- BaSrHfTiO6 (space group F-43m): DFT-HSE06 computed energy band gap 4.05 eV
- CsH6RhSr (space group F-43m, no. 216): DFT-HSE06 computed energy band gap 4.03 eV
- CMgN2 (space group P6_3/mmc, no. 194): DFT-HSE06 computed energy band gap 4.94 eV
- In2SiTe5 (space group C2, no. 5): DFT-HSE06 computed energy band gap 1.19 eV
- La2NbO4 (space group Ama2): r2SCAN+rVV10 computed energy band gap 0.83 eV
- AlCu5La12S25Si3Te3 (space group P1, no. 1): rev-vdW-DF2 computed energy band gap 1.41 eV
- Cu3Li5Na6SnTe9 (space group C222_1, no. 20): HSEsol computed energy band gap 1.03 eV
- BeF2 (space group I-42d, no. 122): DFT-r2SCAN computed energy band gap 9.31 eV
- Li4O4Pb (space group Cmcm, no. 63): DD-RSH-CAM with spin-orbit coupling computed energy band gap 4.65 eV
- Ba2RuO3N (space group Immm): DFT-r2SCAN computed energy band gap 0.00 eV
- Mo2O8Zr (space group C2/m, no. 12): GW (G₀W₀@r2SCAN) computed energy band gap 4.84 eV
- Cu2GeS6Sb2 (space group Cm, no. 8): DFT-HSE06 computed energy band gap 1.74 eV
- Bi2O6Sn (space group P-1, no. 2): DFT-r2SCAN computed energy band gap 1.19 eV
- InO3Ru (space group R32, no. 155): DFT-r2SCAN computed energy band gap 0.00 eV
- Ca3SiSe5 (space group P21): DFT-r2SCAN computed energy band gap 2.08 eV
- Co2MnO5(OH) (space group Pmn21): DFT-HSE06 computed energy band gap 0.50 eV